Calculations on Y3GaS2 [C2/m] (temperature: 300) with r2SCAN (remark: without scattering by electrons; metallic, and in good metals electrons carry most of the heat; the lattice part leaves out scattering by electrons, so may be too high) yield a maximum directional lattice thermal conductivity at 300 K from the Boltzmann transport equation with r2SCAN of 8.93 W m-1 K-1, an average LTC at 300 K excluding isotope scattering, from r2SCAN Boltzmann transport calculations of 7.94 W m-1 K-1, a lattice thermal conductivity along the a axis at 300 K from the Boltzmann transport equation with r2SCAN of 8.42 W m-1 K-1, a component of the lattice thermal conductivity tensor along b at 300 K (DFT-r2SCAN, BTE) of 6.81 W m-1 K-1 and a κL along c at 300 K (r2SCAN-BTE) of 8.77 W m-1 K-1. Calculations on MgAl2Te4 [I-4] with r2SCAN+rVV10 yield a theoretical density of 4.33 g/cm3, an E_hull (compound itself excluded from the hull) of -19 meV/atom and a crystal binding energy relative to isolated atoms of 3.45 eV atom⁻¹. Calculations on Na4SnO3 [Cc] with r2SCAN yield a net spin moment of 0.0 μ_B/atom. Calculations on ScIrSi [Pnma] with r2SCAN+rVV10 yield a bulk elastic modulus of 185 GPa. Calculations on HgCd2O3 [R-3m] with Boltzmann equation in r2SCAN yield a proportion of κL due to wave-like phonon tunnelling at 300 K (Boltzmann equation, r2SCAN) of 4.97 %, a lattice thermal conductivity anisotropy κ_max/κ_min at 300 K (r2SCAN) of 1.36, a minimum over directions of the r2SCAN lattice thermal conductivity (LTC) at 300 K of 5.12 W m-1 K-1, a mean relative phonon linewidth at 300 K (r2SCAN) of 4.4 % and an orientation-averaged phonon thermal conductivity at 300 K from r²SCAN Boltzmann transport calculations of 5.74 W m-1 K-1. With r2SCAN, we obtain for brannerite-type MgV2O6 a high-frequency dielectric constant of 4.67, a wavenumber of the lowest optical phonon at the Γ point of 158 cm-1 and a max. Gamma-point phonon frequency (incl. LO/TO splitting) of 1014 cm-1. With PBEsol, we obtain for the (001) surface of Sc4CSb2 [I4/mmm] a work function of 3.1 eV. Calculations on CdIn2GeP4 [I-42m] with HSE06 yield a computed minimum direct band gap of 1.58 eV and a computed band gap with SOC of 1.56 eV. With derived from AMSET without the carriers' screening of phonons (r2SCAN's bands fitted to HSE06's, with spin-orbit coupling), and from the phonons' Boltzmann equation (r2SCAN+rVV10), we obtain for Li2PbGeS4 [I-42m] a peak n-type ZT at 600 K with the lattice thermal conductivity scaled from 300 K of 0.381. Calculations on Sr4CaO5 [R-3m] with r2SCAN yield a theoretical density of 4.74 g/cm3, an E_hull (compound itself excluded from the hull) of 18 meV/atom and a crystal binding energy relative to isolated atoms of 5.35 eV atom⁻¹. With r2SCAN+rVV10, we obtain for B3 ZnO a low-frequency dielectric constant of 9. When ZnO (P63mc) is measured, the static permittivity is 9 (300 K, bulk material). With r2SCAN, we obtain for KGe2N3 [Cmc2_1] (remark: without LO-TO splitting) an ω_max(Γ) of 987 cm-1. Calculations on Al2BiSb [I-42d] (temperature: 300) with PBEsol yield a phonon contribution to the thermal conductivity along c at 300 K (Peierls–Boltzmann equation, GGA-PBEsol) of 11.32 W m-1 K-1. With r2SCAN+rVV10, we obtain for ZnNiF6 [R-3] a net spin moment of 0.0 μ_B/atom. Calculations on Mg3SiO5 [P6_3mc] with r2SCAN yield a theoretical density of 3.13 g/cm3, an E_hull (compound itself excluded from the hull) of 143 meV/atom and a crystal binding energy relative to isolated atoms of 5.58 eV atom⁻¹. With r2SCAN, for the best-conducting or the mean polarisation, we obtain for ScSn3 [Pm-3m] an energy of the lowest-lying plasmon mode for the most conducting or the mean polarization of 13.93 eV. With Boltzmann equation in r2SCAN+rVV10, we obtain for Cs2SnTe5 [I4/mcm] an off-diagonal share of the phonon thermal conductivity at 300 K (r2SCAN including dispersion interactions) of 18.68 %, a ratio of maximum to minimum directional lattice thermal conductivity at 300 K from the Boltzmann transport equation with the r2SCAN functional of 1.92, a lowest directional κL at 300 K (r2SCAN, phonon BTE) of 0.45 W m-1 K-1, a mean fractional phonon linewidth ⟨Γ/ω⟩ at T = 300 K from vdW-corrected r²SCAN of 2.9 % and an orientation-averaged phonon thermal conductivity at 300 K from r²SCAN Boltzmann transport calculations of 0.59 W m-1 K-1. Calculations on Sc2AlN [C2/c] with r2SCAN (remark: without scattering by electrons; metallic, and in good metals electrons carry most of the heat; the lattice part leaves out scattering by electrons, so may be too high) yield a lattice thermal conductivity along the a axis at 300 K from the Boltzmann transport equation with r2SCAN of 7.22 W m-1 K-1, a component of the lattice thermal conductivity tensor along b at 300 K (DFT-r2SCAN, BTE) of 6.84 W m-1 K-1, a κL along c at 300 K (r2SCAN-BTE) of 4.86 W m-1 K-1, an average LTC at 300 K excluding isotope scattering, from r2SCAN Boltzmann transport calculations of 6.26 W m-1 K-1 and a lattice thermal conductivity along the most conductive direction at 300 K (r2SCAN) of 7.22 W m-1 K-1. Calculations on a (102) slab of LaAg2Sb2 [P4/nmm] with r2SCAN+rVV10 yield a specific surface energy of 0.6 J/m^2. With r2SCAN, we obtain for a (001) slab of Sr2FeAl3O8 [P2_1] a specific surface energy of 1.2 J/m^2. Calculations on NaCl-type ScS (spin-orbit: if heavy) with r2SCAN yield a r2SCAN logarithmically averaged phonon energy ħω_log, with the spin-orbit coupling correction if any of 16.0 meV, a clean-limit λL (r2SCAN, SOC-corrected where applicable) of 40 nm, a r2SCAN superconducting coherence length in the clean limit, including any spin-orbit correction of 62 nm, a relative spread of the superconducting gap over the Fermi surface (r2SCAN, with any SOC correction) of 54 %, a λ⟨ω²⟩ (r2SCAN, with any SOC correction) of 327 meV² and a thermodynamic critical magnetic field at 0 K of 99 mT. With r2SCAN, we obtain for Sc4GaS3 [P6_3/mmc] a theoretical density of 3.87 g/cm3, an E_hull (compound itself excluded from the hull) of 53 meV/atom, a crystal binding energy relative to isolated atoms of 5.20 eV atom⁻¹ and a total density of states (TDOS) at EF of 0.49 per eV per atom. With r2SCAN, we obtain for ScHfPt6 [P6_3/mmc] a bulk elastic modulus of 232 GPa. Calculations on antifluorite K2O [Fm-3m] with r2SCAN yield a maximum directional lattice thermal conductivity at 300 K from the Boltzmann transport equation with r2SCAN of 3.88 W m-1 K-1. With r2SCAN+rVV10, we obtain for ZnSnBi2 [I-42d] a mean atomic volume of 34 Å³ per atom. With PBEsol, for the best-conducting or the mean polarisation, we obtain for Ta4W [I4/m] (wavelength: 1064, thickness: 10) (remark: above a zero of ε1 at 1.92 eV that is too damped to count) an energy of the lowest-lying plasmon mode for the most conducting or the mean polarization of 22.42 eV. With r2SCAN+rVV10, we obtain for In2SbP [P-4m2] a net spin moment of 0.0 μ_B/atom. Calculations on the (102) surface of Nb6MoRu [I4/mmm] with r2SCAN+rVV10 yield a specific surface energy of 3.1 J/m^2. Calculations on a (0001) slab of Ca3Bi2Te6 [R-3m] with r2SCAN yield an IP of 5.8 eV. With r2SCAN, we obtain for SrGe2O5 [C2/c] a formation enthalpy of -2.2 eV atom⁻¹. With HSE06, we obtain for CaHgSn2P4 [I-4] a computed bandgap energy of 1.1 eV. Calculations on MgCr2S4 [Fd-3m] with r2SCAN yield a TD-DFT optical penetration depth δp at λ = 30.4 nm of 140.8 nm, a TD-DFT optical penetration depth δp at λ = 58.4 nm of 13.0 nm, a R(30.4 nm) from TDDFT of 0.14 % and a R(58.4 nm) from TDDFT of 12.5 %.